Simulation summary

NbSbHS2 (space group P-6m2); r2SCAN, for the best-conducting or the mean polarisation; energy of the first plasmon for the polarisation of highest conductivity or averaged over polarisations: 1.72 eV
SrGaSn (space group P6$_3$/mmc, hexagonal), wavelength: 633, thickness: 10; r2SCAN+rVV10, for the best-conducting or the mean polarisation; energy of the first plasmon for the polarisation of highest conductivity or averaged over polarisations: 12.20 eV
CaSn$_2$ (space group Cmcm, orthorhombic); r2SCAN, for the best-conducting or the mean polarisation; energy of the first plasmon for the polarisation of highest conductivity or averaged over polarisations: 13.19 eV
MgPtGe (space group F$\bar{4}$3m, cubic), wavelength: 532, thickness: 10; PBEsol, for the best-conducting or the mean polarisation (remark: above a zero of ε1 at 2.71 eV that is too damped to count); energy of the first plasmon for the polarisation of highest conductivity or averaged over polarisations: 15.87 eV
Hf$_2$Zr$_2$B$_2$Cl$_3$ (space group R3m, rhombohedral), wavelength: 633, thickness: 10; r2SCAN, for the best-conducting or the mean polarisation; energy of the first plasmon for the polarisation of highest conductivity or averaged over polarisations: 20.51 eV; interband onset energy (interband ε₂ = 1, best-conducting or average polarisation): 0.46 eV
delta-TaN (space group Fm-3m); r2SCAN, for the best-conducting or the mean polarisation; energy of the first plasmon for the polarisation of highest conductivity or averaged over polarisations: 17.70 eV
LiAuIn$_4$ (space group I4/mcm, tetragonal); r2SCAN, for the best-conducting or the mean polarisation; energy of the first plasmon for the polarisation of highest conductivity or averaged over polarisations: 10.81 eV
Ba3N (space group P63/mcm); r2SCAN+D3, for the best-conducting or the mean polarisation; energy of the first plasmon for the polarisation of highest conductivity or averaged over polarisations: 1.94 eV
KCu$_2$S$_2$ (space group Imm2, orthorhombic), wavelength: 633, thickness: 10; r2SCAN, for the best-conducting or the mean polarisation; energy of the first plasmon for the polarisation of highest conductivity or averaged over polarisations: 2.09 eV
LiMoO$_3$ (space group R3c, rhombohedral), wavelength: 633, thickness: 10; PBEsol, for the best-conducting or the mean polarisation; energy of the first plasmon for the polarisation of highest conductivity or averaged over polarisations: 2.13 eV
Li$_2$PtSi (space group F$\bar{4}$3m, cubic); r2SCAN, for the best-conducting or the mean polarisation (remark: above a zero of ε1 at 3.16 eV that is too damped to count); energy of the first plasmon for the polarisation of highest conductivity or averaged over polarisations: 17.73 eV
KPt$_6$B$_4$ (space group P$\bar{3}$m1, trigonal); r2SCAN, for the best-conducting or the mean polarisation; energy of the first plasmon for the polarisation of highest conductivity or averaged over polarisations: 15.72 eV
Zr$_2$PbC MAX phase; r2SCAN+rVV10, for the best-conducting or the mean polarisation; energy of the first plasmon for the polarisation of highest conductivity or averaged over polarisations: 15.84 eV
L12 ZrAl$_3$ (space group Pm$\bar{3}$m, cubic); r2SCAN, for the best-conducting or the mean polarisation; energy of the first plasmon for the polarisation of highest conductivity or averaged over polarisations: 16.36 eV
SrPtBi (space group P$\bar{6}$m2, hexagonal); r2SCAN+rVV10, for the best-conducting or the mean polarisation; energy of the first plasmon for the polarisation of highest conductivity or averaged over polarisations: 11.19 eV
ordered LiHg$_{0.5}$Zn$_{0.5}$ (space group F$\bar{4}$3m, cubic); r2SCAN+rVV10, for the best-conducting or the mean polarisation; energy of the first plasmon for the polarisation of highest conductivity or averaged over polarisations: 3.13 eV
PtGaAl (space group F$\bar{4}$3m, cubic), wavelength: 633, thickness: 10; r2SCAN, for the best-conducting or the mean polarisation (remark: above a zero of ε1 at 2.95 eV that is too damped to count); energy of the first plasmon for the polarisation of highest conductivity or averaged over polarisations: 16.60 eV
NbMoTe (space group P4/nmm), wavelength: 633, thickness: 10; r2SCAN, for the best-conducting or the mean polarisation; energy of the first plasmon for the polarisation of highest conductivity or averaged over polarisations: 22.00 eV
2H-AgNiO$_2$ (space group P6$_3$/mmc, hexagonal); r2SCAN, for the best-conducting or the mean polarisation; energy of the first plasmon for the polarisation of highest conductivity or averaged over polarisations: 7.95 eV
PdPo$_2$ (space group P$\bar{3}$m1, trigonal), wavelength: 633, thickness: 10; PBE, for the best-conducting or the mean polarisation; energy of the first plasmon for the polarisation of highest conductivity or averaged over polarisations: 13.13 eV
Li$_3$MgPd$_2$Ge$_2$ (space group R3m, rhombohedral); r2SCAN, for the best-conducting or the mean polarisation; energy of the first plasmon for the polarisation of highest conductivity or averaged over polarisations: 2.55 eV
BaMg3In2 (space group P6/mmm); r2SCAN, for the best-conducting or the mean polarisation; energy of the first plasmon for the polarisation of highest conductivity or averaged over polarisations: 10.01 eV
BaSrPt (space group Pnma); r2SCAN, for the best-conducting or the mean polarisation; energy of the first plasmon for the polarisation of highest conductivity or averaged over polarisations: 2.52 eV
rutile-type IrO$_2$, wavelength: 633, thickness: 200; PBEsol, for the best-conducting or the mean polarisation (remark: above a zero of ε1 at 1.67 eV that is too damped to count); energy of the first plasmon for the polarisation of highest conductivity or averaged over polarisations: 8.36 eV
SrCaPb4Sn2 (space group P4/mmm); r2SCAN, for the best-conducting or the mean polarisation; energy of the first plasmon for the polarisation of highest conductivity or averaged over polarisations: 12.56 eV
Rb$_3$Au$_7$ (space group Cmmm, orthorhombic); r2SCAN, for the best-conducting or the mean polarisation; energy of the first plasmon for the polarisation of highest conductivity or averaged over polarisations: 1.61 eV
HfSiSe (space group P4/nmm, tetragonal); r2SCAN+rVV10, for the best-conducting or the mean polarisation; energy of the first plasmon for the polarisation of highest conductivity or averaged over polarisations: 20.67 eV
BaCd$_2$Sn$_2$ (space group I4/mmm, tetragonal); r2SCAN, for the best-conducting or the mean polarisation; energy of the first plasmon for the polarisation of highest conductivity or averaged over polarisations: 9.96 eV
Ni$_5$SiB$_2$ (space group I4/mcm, tetragonal); r2SCAN, for the best-conducting or the mean polarisation (remark: above a zero of ε1 at 2.94 eV that is too damped to count); energy of the first plasmon for the polarisation of highest conductivity or averaged over polarisations: 22.60 eV
BaBi$_3$ (space group Pm$\bar{3}$m, cubic); r2SCAN+rVV10, for the best-conducting or the mean polarisation; energy of the first plasmon for the polarisation of highest conductivity or averaged over polarisations: 10.50 eV
Sc2ZrS4 (space group P4/mmm); r2SCAN, for the best-conducting or the mean polarisation; energy of the first plasmon for the polarisation of highest conductivity or averaged over polarisations: 19.76 eV
CaPt$_2$Al$_2$ (space group P4/nmm, tetragonal); r2SCAN, for the best-conducting or the mean polarisation; energy of the first plasmon for the polarisation of highest conductivity or averaged over polarisations: 14.34 eV